formula	space group	case	theory	remark	result
diamond-cubic Ge	Fd-3m	Ga on Ge's site next to In on Ge's site, net spin 0 μB at charge 0 and 1 μB at charge -1	DD-r²SCAN	the pair isn't bound at some charges; from an extrapolated curve; such values missed their lab check	relaxation energy (charge 0, from the geometry of charge -1) 0.08 eV; Huang Rhys factor (charge 0, from the geometry of charge -1) 5.7
organosilicate glass (SiCOH) in porous form (methyl:Si = 2:3, cell formula Si₂₇C₁₈O₄₅H₅₄)	-	reaction Si-O + H2S → Si-SH + H-O of one molecule with one Si-O bond, at one 1.62 Å bond picked as typical, with the attacked Si bonded to 3 O and 1 C, and the leaving O to 2 Si at an angle of 141° to the bond	transition-state theory on r²SCAN+rVV10	not checked against measurements; the glass is a bond-switching model; rough, as the saddle's unstable mode wasn't resolved; no tunnelling or back reaction	log10 of the prefactor in s⁻¹ (including the zero-point term, 25 °C) 9.7; log10 of the rate constant in s⁻¹ (once the molecule is beside the bond, 400 °C) -5.4; log10 of the rate per bond in s⁻¹ (in equilibrium with the gas at 1 bar, 400 °C) -9.0; log10 of the prefactor in s⁻¹ (including the zero-point term, 400 °C) 9.8; log10 of the rate constant in s⁻¹ (once the molecule is beside the bond, 900 °C) 1.1; log10 of the rate per bond in s⁻¹ (in equilibrium with the gas at 1 bar, 900 °C) -3.0
a-HfO₂/a-Al₂O₃ stack	-	O vacancy (charge +2; 3.1 Å into the amorphous Al2O3 from the interface; nearest its centre are O at 1.2 Å, Al at 1.7 Å and Al at 1.9 Å) in a stack	PBEsol on HSE06 geometries	atoms' shifts narrowly missed their lab check; one small model of the interface; atoms move off their sites; the defect has rebonded away from its first site	initial-state Al 2p binding-energy shift caused by the defect (one atom 3.0 Å from the defect's centre) 0.81 eV; initial-state Al 2p binding-energy shift caused by the defect (one atom 3.3 Å from the defect's centre) 0.33 eV; initial-state O 1s binding-energy shift caused by the defect (one atom 3.5 Å from the defect's centre) 1.28 eV; initial-state O 1s binding-energy shift caused by the defect (one atom 3.6 Å from the defect's centre) 0.28 eV
α-cristobalite SiO2(101) with 4.9 single silanols per nm²	-	reaction O-VO(OiPr)2* + H2O → O-VO(OH)(OiPr)* + iPrOH (co-reactant's ligand exchange; following O-H* + VO(OiPr)3 → O-VO(OiPr)2* + iPrOH; the grafted V is bonded to one O of the surface), 1.63 nm² cell	transition-state theory on ωB97M-V//r²SCAN+rVV10	r2SCAN+rVV10 missed its lab check on barriers; the products lie above the transition state; the reference surface relaxed to a lower form	log10 of the rate constant of crossing the barrier in s⁻¹ (from the adsorbed state, 300 °C) 5.3; log10 of the rate constant of crossing the barrier in s⁻¹ (from the adsorbed state, 400 °C) 6.2
second intermediate minimum along the reaction coordinate for Si–N scission by H₃PO₄ in the water-solvated silicon nitride model cluster SiF₃-N(SiH₃)₂	-	6 further explicit waters, etchant at 1 mol/L, associative path; at this point: adduct	ωB97M-V/SMD//B3LYP-D4	-	Si-N Wiberg bond order (bond to the leaving group) 0.46; intrinsic atomic orbital charge on the central Si 2.00 e; intrinsic atomic orbital charge on the leaving N -1.12 e; Si-O Wiberg bond order (new bond) 0.65
bromine loss from adsorbed TiBr₄ (TiBr₄* → TiBr₃* + Br*) on the Si-terminated C54-TiSi₂(111) slab carrying 8.8 preadsorbed CH₃/nm²	-	1.36 nm² cell	RPBE//rev-vdW-DF2	the surface itself rearranges; the layer rearranges into a higher form than its reference, and a lower one may exist; may include a further rebuilding of the surface; it binds differently on the clean surface	energy of the transition state less that on the clean surface, both relative to the gas 1.81 eV
reaction Ru(C6H6)(chd)* → Ru(chd)* + C6H6* on Ru(10-11)	-	chd: 1,3-cyclohexadiene	harmonic transition-state theory on optB88-vdW//rev-vdW-DF2	the same calculation in rev-vdW-DF2 missed its lab check on barriers; the path may rise further; only an estimate, as no saddle converged; further bonds break past the saddle	log10 of the forward rate constant in s⁻¹ (200 °C) 7.0; log10 of the forward rate constant in s⁻¹ (300 °C) 8.0; log10 of the forward rate constant in s⁻¹ (400 °C) 8.7; log10 of the reaction probability per collision from the gas (300 °C) 0.0
bare MgO(100) surface	-	C atom (bonded to O and Mo; one of 5 alike) of intact adsorbed Mo(CO)6, coverage 0.71 per nm²	PBEsol ΔSCF on r²SCAN+rVV10 geometries	not checked against measurements; a bond of the surface opens; less sure, as electrons probably drifted into a level that the hole pulls down	core-level C 1s binding-energy shift (relative to C bonded to O and Mo in gaseous hexacarbonylmolybdenum) -2.27 eV